Simulation summary

Within HSE06 hybrid DFT, AuTlBr<sub>2</sub> (I4/mcm, No. 140) is found to have a theoretical smallest direct gap of 1.92 eV.
When SrK2P4O12 (I-4) is measured, the density is 2.838 g/cm³ (tetragonal, X-ray diffraction). Within HSE06 hybrid DFT, SrK<sub>2</sub>P<sub>4</sub>O<sub>12</sub> (I-4, No. 82) is found to have a theoretical smallest direct gap of 7.62 eV, a theoretical density of 2.75 g/cm3 and an energy relative to the most stable decomposition products of -11 meV/atom.
Within HSE06 hybrid DFT, GaBeAsTe (R3m, No. 160) is found to have a theoretical smallest direct gap of 1.68 eV.
Within HSE06 hybrid DFT, UAuCsTe<sub>3</sub> (Cmcm, No. 63) is found to have a theoretical smallest direct gap of 1.48 eV.
Y<sub>2</sub>H<sub>4</sub>Te (P-3m1, No. 164) was studied in r2SCANh, where its theoretical smallest direct gap equals 1.26 eV, its theoretical density equals 5.31 g/cm3 and its energy relative to the most stable decomposition products equals 181 meV/atom.
OsSbP (P2<sub>1</sub>/c, No. 14) was studied in HSE06 hybrid DFT, where its theoretical smallest direct gap equals 1.23 eV.
Within HSE06+D3, La<sub>2</sub>CsI<sub>5</sub> (P4/mbm, No. 127) is found to have a theoretical smallest direct gap of 0.85 eV, a theoretical density of 5.55 g/cm3 and an energy relative to the most stable decomposition products of 59 meV/atom.
CoLa<sub>4</sub>LiO<sub>8</sub> (C2/m, No. 12) was studied in HSE06 hybrid DFT, where its theoretical smallest direct gap equals 4.15 eV and its theoretical density equals 6.94 g/cm3.
Cs<sub>2</sub>H<sub>17</sub> (Pmm2, No. 25) was studied in HSE06 hybrid DFT, where its theoretical smallest direct gap equals 3.46 eV.
Within HSE06 hybrid DFT, TiLi<sub>4</sub>S<sub>4</sub> (P4<sub>2</sub>/nmc, No. 137) is found to have a theoretical smallest direct gap of 3.99 eV.
Within HSE06 hybrid DFT, Bi<sub>3</sub>O<sub>4</sub>Cl (P4/mmm, No. 123) is found to have a theoretical smallest direct gap of 2.54 eV.
Within DFT (PBEsol), AlLiCs<sub>2</sub>F<sub>6</sub> (R-3m, No. 166) is found to have a theoretical smallest direct gap of 7.40 eV.